Relaxed structures from a DFT study of C on Si's site next to N on C's site in SiC (F-43m); 3C polytype

They can include metastable forms, forms that only their symmetry keeps from distorting, and reference structures, such as a clean host or a free molecule. Many lattices were held, and may come from another functional. Learned potentials proposed many of the starting structures, and made any amorphous part.

A supercell with the defect (45 C, 1 N and 44 Si atoms, net moment 1 μB), relaxed in r2SCAN:
90
Lattice="6.535 6.535 -4.3567 -6.535 4.3567 -6.535 -6.535 4.3567 6.535" pbc="T T T"
C -1.086 9.836 -9.837
Si -0.001 8.729 -8.727
Si -2.166 10.91 -8.724
C -1.085 7.623 -7.625
C -3.24 9.825 -7.622
C 1.082 9.815 -7.633
Si -4.351 6.595 -6.533
Si -2.165 8.718 -6.53
Si 2.168 8.711 -6.539
Si -4.345 10.9 -6.532
C -5.442 5.478 -5.475
C -5.448 14.157 -5.453
C -1.084 5.41 -5.415
C -3.24 7.624 -5.425
C 1.085 7.615 -5.438
C -5.433 9.819 -5.428
C -1.083 9.804 -5.446
C -3.268 11.99 -5.448
Si -4.353 4.363 -4.37
Si -6.53 6.543 -4.364
Si 2.182 6.523 -4.35
Si -0.002 8.71 -4.352
Si -6.534 10.896 -4.351
Si -2.183 10.888 -4.366
Si -4.36 13.072 -4.359
Si -2.163 6.52 -4.344
Si -4.344 8.715 -4.349
C -3.235 5.409 -3.264
C -7.626 5.468 -3.272
C -5.433 7.616 -3.268
C -1.082 7.613 -3.261
C 3.296 7.633 -3.299
C -7.624 9.8 -3.269
C -3.265 9.801 -3.263
C 1.082 9.806 -3.264
C -5.451 11.987 -3.269
C -1.017 3.087 -3.192
C 1.093 5.416 -3.235
Si -2.136 4.293 -2.165
Si -6.541 4.367 -2.181
Si -4.342 6.514 -2.179
Si 0.004 6.525 -2.171
Si -8.729 6.555 -2.181
Si -6.533 8.707 -2.18
Si -2.181 8.697 -2.181
Si 2.185 8.722 -2.192
Si -8.715 10.892 -2.177
Si -4.369 10.887 -2.182
Si -0.035 10.887 -2.183
Si 2.186 4.36 -2.118
C -1.018 1.163 -1.269
C -3.278 3.267 -1.089
C -5.449 5.447 -1.09
C -1.065 5.413 -1.079
C -7.635 7.634 -1.091
C -3.263 7.605 -1.088
C 1.098 7.623 -1.095
C -9.829 9.833 -1.087
C -5.448 9.792 -1.089
C -1.102 9.782 -1.099
C -3.291 11.972 -1.099
N 1.253 3.428 -0.929
Si -2.136 2.191 -0.062
Si -4.366 4.358 0.006
Si 0.061 4.358 0.003
Si -6.545 6.534 -0.005
Si -2.183 6.517 0.015
Si -8.726 8.719 0.005
Si -4.357 8.702 -0.002
Si -0.004 8.708 -0.005
Si -6.534 10.874 0.011
Si -2.188 10.883 -0.032
C -1.063 3.273 1.06
C -7.638 5.436 1.071
C -3.301 5.448 1.12
C -9.805 7.622 1.089
C -5.45 7.618 1.086
C -1.096 7.619 1.094
C -3.271 9.799 1.085
Si -2.178 4.362 2.169
Si -8.723 6.504 2.172
Si -4.416 6.546 2.225
Si -6.523 8.649 2.224
Si -2.189 8.718 2.181
C -3.295 3.302 3.262
C -5.626 5.521 3.342
C -3.291 7.627 3.297
C -6.846 6.226 4.05
Si -4.415 4.403 4.364
Si -6.523 4.403 6.471

A supercell with the defect (45 C, 1 N and 44 Si atoms, net moment 1 μB), relaxed in HSE06:
90
Lattice="6.535 6.535 -4.3567 -6.535 4.3567 -6.535 -6.535 4.3567 6.535" pbc="T T T"
C -1.086 9.837 -9.838
Si -0.002 8.729 -8.727
Si -2.165 10.911 -8.725
C -1.085 7.622 -7.625
C -3.239 9.826 -7.622
C 1.082 9.816 -7.633
Si -4.35 6.597 -6.533
Si -2.165 8.718 -6.53
Si 2.167 8.711 -6.539
Si -4.345 10.9 -6.532
C -5.442 5.478 -5.476
C -5.448 14.156 -5.453
C -1.084 5.409 -5.414
C -3.239 7.625 -5.424
C 1.085 7.615 -5.438
C -5.433 9.82 -5.427
C -1.083 9.804 -5.446
C -3.267 11.99 -5.448
Si -4.353 4.363 -4.37
Si -6.53 6.543 -4.364
Si -0.003 8.71 -4.352
Si -6.534 10.896 -4.351
Si -2.183 10.889 -4.366
Si -4.36 13.072 -4.359
Si -2.163 6.52 -4.344
Si 2.182 6.522 -4.35
Si -4.343 8.715 -4.349
C -3.234 5.408 -3.264
C -7.627 5.469 -3.272
C -5.432 7.615 -3.268
C -1.082 7.613 -3.26
C 3.297 7.633 -3.3
C -7.624 9.799 -3.269
C -3.265 9.802 -3.263
C 1.082 9.806 -3.264
C -5.451 11.987 -3.268
C -1.013 3.082 -3.189
C 1.093 5.415 -3.234
Si -2.135 4.29 -2.166
Si -6.541 4.367 -2.181
Si -4.342 6.513 -2.179
Si 0.004 6.525 -2.17
Si -8.729 6.556 -2.182
Si -6.533 8.707 -2.18
Si -2.181 8.697 -2.18
Si 2.185 8.722 -2.193
Si -8.715 10.891 -2.177
Si -4.369 10.887 -2.182
Si -0.036 10.888 -2.182
Si 2.187 4.36 -2.116
C -1.014 1.166 -1.274
C -3.278 3.267 -1.089
C -5.449 5.447 -1.091
C -1.065 5.412 -1.078
C -7.635 7.634 -1.092
C -3.263 7.605 -1.088
C 1.099 7.623 -1.096
C -9.829 9.833 -1.087
C -5.448 9.792 -1.089
C -1.102 9.782 -1.099
C -3.292 11.972 -1.098
N 1.256 3.431 -0.927
Si -2.135 2.19 -0.064
Si -4.367 4.358 0.006
Si 0.064 4.359 0.004
Si -6.545 6.534 -0.005
Si -2.183 6.516 0.015
Si -8.727 8.719 0.005
Si -4.356 8.702 -0.002
Si -0.004 8.707 -0.005
Si -6.534 10.873 0.012
Si -2.188 10.884 -0.032
C -1.062 3.273 1.06
C -7.638 5.437 1.071
C -3.302 5.448 1.121
C -9.805 7.622 1.089
C -5.45 7.618 1.086
C -1.096 7.619 1.094
C -3.271 9.8 1.085
Si -2.178 4.361 2.168
Si -8.722 6.503 2.173
Si -4.418 6.545 2.225
Si -6.524 8.648 2.225
Si -2.189 8.717 2.181
C -3.295 3.303 3.262
C -5.631 5.524 3.346
C -3.291 7.627 3.298
C -6.852 6.219 4.043
Si -4.417 4.404 4.363
Si -6.524 4.404 6.469

A supercell with the defect (45 C, 1 N and 44 Si atoms, net moment 1 μB), relaxed in PBEsol:
90
Lattice="6.535 6.535 -4.3567 -6.535 4.3567 -6.535 -6.535 4.3567 6.535" pbc="T T T"
C -1.085 9.838 -9.84
Si -0.003 8.73 -8.728
Si -2.166 10.91 -8.726
C -1.084 7.622 -7.625
C -3.24 9.824 -7.623
C 1.081 9.816 -7.633
Si -4.35 6.592 -6.534
Si -2.166 8.717 -6.531
Si 2.165 8.713 -6.537
Si -4.345 10.899 -6.533
C -5.441 5.476 -5.476
C -5.447 14.156 -5.452
C -1.084 5.407 -5.413
C -3.241 7.624 -5.426
C 1.084 7.616 -5.437
C -5.432 9.818 -5.43
C -1.084 9.805 -5.446
C -3.268 11.99 -5.447
Si -4.354 4.363 -4.37
Si -6.53 6.542 -4.365
Si -0.004 8.711 -4.351
Si -6.534 10.895 -4.352
Si -2.183 10.888 -4.366
Si -4.359 13.071 -4.358
Si -2.163 6.519 -4.344
Si 2.181 6.523 -4.349
Si -4.344 8.714 -4.35
C -3.233 5.406 -3.263
C -7.628 5.469 -3.273
C -5.432 7.614 -3.268
C -1.082 7.613 -3.26
C 3.297 7.633 -3.302
C -7.623 9.798 -3.27
C -3.265 9.802 -3.262
C 1.082 9.809 -3.261
C -5.451 11.987 -3.269
C -1.002 3.075 -3.177
C 1.093 5.415 -3.236
Si -2.134 4.291 -2.167
Si -6.542 4.368 -2.181
Si -4.341 6.512 -2.179
Si 0.003 6.525 -2.171
Si -8.73 6.557 -2.182
Si -6.532 8.707 -2.18
Si -2.181 8.697 -2.18
Si 2.187 8.721 -2.193
Si -8.715 10.89 -2.178
Si -4.37 10.887 -2.182
Si -0.037 10.891 -2.18
Si 2.187 4.36 -2.121
C -1.003 1.178 -1.281
C -3.28 3.267 -1.088
C -5.449 5.447 -1.091
C -1.067 5.412 -1.078
C -7.636 7.635 -1.091
C -3.262 7.605 -1.088
C 1.099 7.622 -1.097
C -9.829 9.831 -1.087
C -5.447 9.793 -1.089
C -1.1 9.783 -1.098
C -3.291 11.974 -1.096
N 1.242 3.416 -0.943
Si -2.134 2.189 -0.064
Si -4.367 4.359 0.006
Si 0.059 4.357 0.003
Si -6.545 6.535 -0.006
Si -2.184 6.515 0.016
Si -8.726 8.719 0.004
Si -4.355 8.703 -0.002
Si -0.003 8.706 -0.005
Si -6.535 10.873 0.013
Si -2.187 10.885 -0.033
C -1.063 3.274 1.059
C -7.636 5.438 1.071
C -3.305 5.448 1.123
C -9.803 7.622 1.092
C -5.449 7.619 1.086
C -1.096 7.619 1.093
C -3.269 9.802 1.085
Si -2.178 4.361 2.167
Si -8.72 6.503 2.174
Si -4.417 6.544 2.227
Si -6.525 8.648 2.226
Si -2.188 8.717 2.181
C -3.297 3.304 3.262
C -3.29 7.627 3.296
C -5.637 5.536 3.357
C -6.845 6.227 4.051
Si -4.416 4.405 4.362
Si -6.525 4.405 6.469

A supercell with the defect (45 C, 1 N and 44 Si atoms, net moment 1 μB), relaxed in RPBE:
90
Lattice="6.535 6.535 -4.3567 -6.535 4.3567 -6.535 -6.535 4.3567 6.535" pbc="T T T"
C -1.086 9.837 -9.839
Si -0.003 8.729 -8.728
Si -2.166 10.91 -8.725
C -1.084 7.622 -7.625
C -3.24 9.824 -7.623
C 1.081 9.816 -7.633
Si -4.35 6.592 -6.533
Si -2.166 8.717 -6.531
Si 2.166 8.712 -6.538
Si -4.345 10.899 -6.533
C -5.442 5.476 -5.475
C -5.447 14.156 -5.452
C -1.084 5.408 -5.414
C -3.24 7.624 -5.425
C 1.084 7.616 -5.437
C -5.433 9.818 -5.429
C -1.083 9.805 -5.446
C -3.267 11.99 -5.447
Si -4.354 4.363 -4.37
Si -6.53 6.542 -4.365
Si -0.003 8.711 -4.351
Si -6.534 10.895 -4.352
Si -2.183 10.889 -4.366
Si -4.359 13.072 -4.358
Si -2.163 6.519 -4.344
Si 2.181 6.523 -4.35
Si -4.344 8.714 -4.35
C -3.234 5.407 -3.263
C -7.628 5.469 -3.272
C -5.432 7.614 -3.268
C -1.082 7.613 -3.26
C 3.297 7.633 -3.301
C -7.623 9.798 -3.27
C -3.265 9.802 -3.262
C 1.082 9.809 -3.262
C -5.451 11.987 -3.268
C -1.006 3.082 -3.182
C 1.093 5.416 -3.236
Si -2.135 4.292 -2.167
Si -6.542 4.368 -2.181
Si -4.341 6.512 -2.179
Si 0.003 6.525 -2.171
Si -8.73 6.556 -2.182
Si -6.533 8.707 -2.18
Si -2.181 8.697 -2.18
Si 2.186 8.721 -2.193
Si -8.715 10.89 -2.178
Si -4.369 10.887 -2.182
Si -0.036 10.89 -2.18
Si 2.187 4.36 -2.121
C -1.007 1.173 -1.274
C -3.279 3.267 -1.088
C -5.449 5.447 -1.091
C -1.068 5.413 -1.078
C -7.635 7.635 -1.092
C -3.262 7.605 -1.088
C 1.099 7.622 -1.096
C -9.829 9.831 -1.087
C -5.448 9.793 -1.089
C -1.101 9.783 -1.098
C -3.292 11.974 -1.097
N 1.239 3.414 -0.945
Si -2.135 2.189 -0.062
Si -4.366 4.359 0.006
Si 0.059 4.358 0.003
Si -6.545 6.535 -0.006
Si -2.184 6.515 0.015
Si -8.726 8.719 0.004
Si -4.355 8.703 -0.002
Si -0.004 8.707 -0.005
Si -6.535 10.873 0.013
Si -2.187 10.885 -0.032
C -1.064 3.274 1.06
C -7.636 5.438 1.071
C -3.303 5.448 1.122
C -9.804 7.622 1.091
C -5.449 7.619 1.086
C -1.096 7.619 1.093
C -3.27 9.801 1.085
Si -2.178 4.361 2.168
Si -8.721 6.504 2.174
Si -4.416 6.544 2.226
Si -6.526 8.649 2.225
Si -2.188 8.717 2.181
C -3.296 3.304 3.262
C -3.29 7.627 3.296
C -5.63 5.532 3.353
C -6.846 6.226 4.05
Si -4.415 4.404 4.362
Si -6.526 4.404 6.471
